First-principles data

formula & space group & system & theory & remark & result \\
\hline
Ba2 La1 O6 Ta1 & #148 & +1.5% strain along [1-100], no Poisson relaxation & BEEF-vdW & doubtful & electron effective mass 0.94 m_e \\
C1 Ge1 Si6 & #38 & - & optB86b-vdW & - & density of states within about 0.2 eV of the Fermi level 0.091 states/eV per atom \\